rev-vdW-DF2 gives the reaction Ru(PhEt)(chd)* + O* → Ru(cyclo[CH2CHCHCHCHCH])(PhEt)* + OH* on Ru(10-11) (PhEt: ethylbenzene, chd: 1,3-cyclohexadiene) (remark: a lower path, on which other bonds change too, may exist) a C-H separation at the saddle point for the dissociating bond of 1.50 Å, a length of the forming H-O bond in the transition state of 1.20 Å, a magnitude of the imaginary vibrational wavenumber at the saddle point, slab kept rigid of 1615 cm-1, a net Bader charge of the adsorbate at the transition state of -0.76 e and an E_ZPE(TS) − E_ZPE(IS) of -0.20 eV.
r2SCAN+rVV10 on rev-vdW-DF2 geometries gives an ordered monolayer of the alcohol C8H18O (R-OH → RO* + H*, R = octyl, H* on a surface anion) on bare (100) surface of MgO (3.79 molecules/nm², 1 per cell) (remark: not checked against measurements; protons moved, so the layer isn't quite the equation's product) an average reaction energy per adsorbate (uncoated surface and gas as reference, negative = favourable) of -1.35 eV.
RPBE//rev-vdW-DF2 gives the reaction Rh(hfac)(CO)2* → Rh(CO)2* + hfac* on Rh(211) precovered with 5.6 NH per nm² (1.78 nm² cell, hfac: hexafluoroacetylacetonate) (remark: a lower path may have been missed; DFT didn't follow the whole path; the reactant is unbound in this method, so this means little; the top lies below the separated reactants or products) a transition-state energy relative to the adsorbed reactant of -0.22 eV.
PBEsol gives Sn_4 adsorbed on a 2D h-BN monolayer (most favorable adsorption geometry found, cluster unreacted with the surface) (remark: the same calculation in r2SCAN+rVV10 missed its lab check) a cluster binding energy per atom vs. separated adatoms on the surface (positive = bound) of 2.09 eV, an energy required to detach a single atom from the cluster onto the bare surface as an isolated adatom of 3.51 eV and a binding energy relative to separate adsorbed clusters of 2 and 2 atoms (positive if bound) of 4.30 eV.
HSE06 predicts that the Ag_Hf defect in baddeleyite-type hafnium dioxide (charge 0, spin 1/2, about C1 symmetry, nucleus: O with 3 Hf at 2.07 to 2.15 Å, 2.68 Å from the atom with the most spin) has a site-projected net spin of p character (PAW sphere) of 0.021 electrons.
CCSD(T)//ωB97X-D3(BJ) gives dissociative electron attachment to gas-phase HfF4(OH2) producing HfF4⁻ and H2O (remark: not checked against measurements) a thermochemical threshold Eth(0 K) of 0.33 eV.
transition-state theory with Eckart tunneling on CCSD(T)//ωB97X-D3(BJ) predicts that the gas-phase oxidative addition IrCl(CO)3 + HI → IrHClI(CO)3 (remark: the same calculation in ωB97M-V missed its lab check on rates; may be far slower at low pressure; its basis overbinds saddles with such heavy atoms, so the barrier is probably too low) has a log10 k at 100 °C (high-pressure limit, k in cm³ molecule⁻¹ s⁻¹) of -17.2, a log10 k at 200 °C (high-pressure limit, k in cm³ molecule⁻¹ s⁻¹) of -16.5, a log10 k at 300 °C (high-pressure limit, k in cm³ molecule⁻¹ s⁻¹) of -16.0 and a log10 k at 400 °C (high-pressure limit, k in cm³ molecule⁻¹ s⁻¹) of -15.7.
RPBE ΔSCF on r2SCAN+rVV10 geometries predicts that an O atom (bonded to 3 Mo of the surface; one of 2 alike) of reacted SO2 (split into 2 × O (on Mo) and S (on Mo)) on clean Mo(110) surface (coverage = 0.89/nm2) (remark: other products may be lower) has an O 1s binding energy (referenced to the Fermi level, calibrated to one measured line) of 530.26 eV.
HISS predicts that oxygen interstitial near the interface between monoclinic HfO2(001) and amorphous SiO2 (0.1 Å into the monoclinic HfO2 from interface 1, bonded to 1 O at charge +2, bonded to 2 Si at charge -2, Fermi level at the VBM of monoclinic HfO2, against O2 molecules) (remark: one site in one model; includes a wider rearrangement of the stack; the defect moves or rebonds away from this site; not converged with the cell's size; not checked against measurements) has an E_f (q = 0) of 1.11 eV.
r2SCAN-D4/SMD//B3LYP-D4 gives the aqueous cleavage of the Si-N bond of Si(OH)3-NH2 (a cluster model of silicon nitride) by NH3 (3 further explicit waters, etchant at 1 mol/L, associative path) (remark: this method missed its lab check; ωB97M-V's Si-N barriers are far below those from measured etch rates) a Gibbs energy of activation at 25 °C taken as the largest increase from the reactants or any preceding minimum of 42.2 kJ/mol and a log10 of the Eyring rate constant per bond (s⁻¹) at 25 °C and 1 M etchant of 5.4.
r2SCAN predicts that a nearest-neighbor Mn_Ga–B_Ga pair in GaN (gallium mononitride) (charge +2, Cs symmetry, local vibrational mode: the 7th highest of 8 found about its light atoms, in a phonon gap) (remark: its lab check passed, but had no case like this) has a wave number within the harmonic approximation of 429 cm-1 and a harmonic local-mode frequency with boron-10 substituted for the defect's boron-11 atom of 433 cm-1.
r2SCAN on HSE06 geometries predicts that a nearest-neighbor Ga_Al–F_O pair in α-aluminium oxide (R-3c, #167) (charge 0, spin 1/2, about C1 symmetry, nucleus: F with 3 Al at 1.80 to 2.10 Å, part of the defect, 2.29 Å from the atom with the most spin) (remark: this charge is never the stable one) has an atomic spin population (Voronoi partitioning) of 0.111 electrons.
rev-vdW-DF2 gives the band of the O-H stretch of OH bonded to Si (one mode per cell) at the reacting site before the step O-SiMe3* + AlMe3 → O-AlMe2* + SiMe4 (earlier: SiMe3(NMe2) binds at O-H and loses NMe2 as HNMe2) on α-cristobalite SiO2(101) with 4.9 single silanols per nm² (1.6 nm² cell) (remark: such values missed their lab check in r2SCAN+rVV10) a wave number (harmonic) of 3653 cm-1.
r2SCAN gives a Ga atom (bonded to 4 O; 3.63 Å from the defect) (the higher in shift of 2 such) at an O vacancy holding one H (charge -1; as H on metal; the missing O was bonded to 3 Ga; nearest metals Ga at 1.6 Å, Ga at 1.8 Å, Ga at 2.5 Å, Ga at 3.4 Å and Ga at 3.6 Å) in amorphous In-Ga-O with In:Ga = 1:5 (remark: not checked against measurements; a learned potential made the glass; metals trap two of the electrons, and in HSE06 such forms are almost never as stable as charge +1; without the cell's charged background, about 0.2 eV higher per unit of positive charge; with the core hole its sign may differ) a Ga 1s binding energy shift in the initial-state approximation, relative to the Ga mean in the pristine film of 0.20 eV and an initial-state contribution to the Ga 1s binding energy shift, referenced to the same atom with no defect present of -0.05 eV.
r2SCAN gives Zn and Zr co-doped wurtzite GaN (8.33% and 8.33% of cation sites, respectively) (uniform switching path through layered-hexagonal, (0001) film, ε_biax = +2%, one quasirandom Ga40Zn4Zr4N48 cell) (remark: not checked against measurements) a transition-state energy for polarization switching, relative to the initial polar state of 359.0 meV per formula unit, an energy of the polarization-reversed state with respect to the starting state, for a fixed dopant arrangement of -1.4 meV per formula unit and a Ps = ΔP/2 along the c axis of 118.1 μC/cm².
DD-r2SCAN + one-dimensional multiphonon theory with HSE06 coupling predicts that the H_i defect in bromellite (beryllium monoxide) (M_tot = 1 μ_B at q = 0, M_tot = 0 μ_B at q = -1) (remark: one charge is never the lowest (negative U); such values missed their lab check badly, and real capture can be far faster) has an electron trapping cross-section at 300 K, direct multiphonon mechanism, trap charge 0 before capture of 1.4e-20 cm².
r2SCAN on HSE06 geometries gives a nearest-neighbor H_i–Y_Hf pair in HfZrO4 (hafnium zirconate) (Pc, #7) (polar orthorhombic phase, Hf and Zr in alternate (001) planes, charge -1, spin 1/2, about C1 symmetry, nucleus: Hf with 7 O at 2.06 to 2.20 Å, 3.38 Å from the atom with the most spin) (remark: this charge is never the stable one) an atomic spin population (Voronoi partitioning) of 0.043 electrons.
r2SCAN+rVV10 + harmonic transition-state theory on rescaled r2SCAN geometries and vibrations gives sulfur hopping between interstitial positions in MoSi2 (moly disilicide) (I4/mmm, #139) (transport along [001], the axis of lowest mobility) (remark: not checked against measurements; most of the impurity would be trapped at vacancies, so a measured diffusivity would be lower) a log₁₀ D (D in m²/s) at 100 °C of -23.3, a log₁₀ D (D in m²/s) at 400 °C of -15.9, a log₁₀ D (D in m²/s) at 800 °C of -12.5, an activation energy for diffusion from the Arrhenius slope at 400 °C of 1.22 eV and a log10 D0 (D0 in m²/s, T = 400 °C) of -6.7.
r2SCAN+rVV10 predicts that a C atom (bonded to 3 H and Al, and to Ti of the surface) of intact adsorbed AlMe3 on bare anatase TiO2(101) (coverage 0.86 per nm²) has a shortest C–H bond of 1.09 Å, a maximum bond distance r_max(C–H) of 1.10 Å, a bond distance R(C–Al) of 2.11 Å, a bond length between adsorbate C and surface Ti of 2.37 Å and a height h above the top non-H atom of the adsorbate-free slab of 1.6 Å.
rev-vdW-DF2 predicts that an atomic H adsorbate on the Si termination of NbSi2(10-12) after preadsorption of I to an areal density of 5.2 atoms/nm² (periodic surface cell of 1.53 square nanometres) (remark: this method missed its lab check on clean surfaces) has a formation energy with H2(g) as the reference state of -0.24 eV and an adsorption energy difference from the bare surface (positive if weaker) of 0.21 eV.
r2SCAN predicts that Mg on Ga's site next to interstitial Ga in beta-Ga2O3 (C2/m) (charge 0, on the Ga site with 6 O at 1.94 to 2.08 Å, atom: Mg with 6 O at 1.90 to 2.24 Å and 1 Ga at 2.56 Å, part of the defect) has a ground-state Bader charge of Mg of 1.68 e.
LAK on r2SCAN geometries predicts that an H atom (neighbours In at 2.09 Å (which has 5 O), In at 2.14 Å (5 O), In at 2.28 Å (5 O); nearest O at 2.62 and 2.63 Å) at an O vacancy holding two H (charge 0; as two H on metals; the missing O was bonded to 4 In; nearest metals In at 2.1 Å, In at 2.2 Å, In at 2.5 Å, In at 2.5 Å and Ga at 3.6 Å) in non-crystalline In–Ga–Zn oxide with [In]:[Ga]:[Zn] = 3:1:2 (remark: such values missed their lab check, which had only other elements; a learned potential made the glass) has a quadrupolar coupling C_Q(²H) of 0.026 MHz and an electric-field-gradient (EFG) asymmetry η of 0.62.
r2SCAN predicts that V_O+2F near the interface of a-SiO2 on a-InGaZnO4 (model 2) (1.3 Å into the a-InGaZnO4 from interface 2) (remark: one site in one model; a lower structure may be missing; not checked against measurements) has an EB (bound if positive) relative to 2 separate interstitial F atoms at 7.0 Å in a-InGaZnO4, for EF = E_VBM(a-InGaZnO4) of 2.54 eV.
r2SCAN predicts that manganese diffusing by the vacancy mechanism in RuSi (ruthenium monosilicide) (Pm-3m, #221) (on the Ru sublattice, in a pair with one Ru vacancy) (remark: not checked against measurements; an upper bound; sensitive to the numerical settings; activation energies built on it missed their lab check) has a barrier to long-range 3D migration of 3.86 eV and an E_saddle,max (solute hops) − E_min (solute–vacancy pair) of 3.59 eV.